{"formula": "ScSi (scandium monosilicide)", "sg": "Cmcm, No. 63", "case": "0.2 at.% excess Si", "xc": "RPBE + dilute-defect thermodynamics", "remark": "the same calculation in r2SCAN missed its lab check on diffusion in compounds; a lower path may exist", "Ea = E_f + Em for diffusion along [001] mediated by Si antisite-vacancy pairs at 300 °C, effective value [eV]": 2.00}
{"formula": "Ti5Si3 (pentatitanium trisilicide)", "sg": "P6_3/mcm, No. 193", "case": "0.2 at.% excess Si", "xc": "r²SCAN + dilute-defect thermodynamics", "remark": "this method missed its lab check on diffusion in compounds; a lower path may exist; uses lower magnetic states in which it wasn't relaxed", "effective activation energy for diffusion in the basal plane via the Si antisite-vacancy pair at 300 °C (formation + migration) [eV]": 5.46, "effective activation energy for diffusion in the basal plane via the Ti antisite-vacancy pair at 300 °C (formation + migration) [eV]": 11.10, "effective activation energy for Si interstitial-mediated diffusion in the basal plane at 300 °C (formation + migration) [eV]": 4.59, "effective activation energy for Ti interstitial-mediated diffusion in the basal plane at 300 °C (formation + migration) [eV]": 6.41}
{"formula": "CaSi (calcium monosilicide)", "sg": "Cmcm, No. 63", "case": "0.2 at.% excess Ca", "xc": "RPBE + dilute-defect thermodynamics", "remark": "the same calculation in r2SCAN missed its lab check on diffusion in compounds; a lower path may exist", "Ea = E_f + Em for diffusion along [001] mediated by Si antisite-vacancy pairs at 300 °C, effective value [eV]": 7.46, "effective diffusion activation energy, interstitial Si, c direction, 300 °C, including formation and migration contributions [eV]": 3.84}
{"formula": "YSi", "sg": "Cmcm", "case": "0.2 at.% excess Y", "xc": "RPBE + dilute-defect thermodynamics", "remark": "the same calculation in r2SCAN missed its lab check on diffusion in compounds; a lower path may exist", "Ea = E_f + Em for diffusion along [001] mediated by Si antisite-vacancy pairs at 300 °C, effective value [eV]": 10.60, "effective Ea of diffusion by the divacancy mechanism at 300 °C, c direction, sum of formation and migration energies [eV]": 4.53, "effective diffusion activation energy, interstitial Si, c direction, 300 °C, including formation and migration contributions [eV]": 5.37}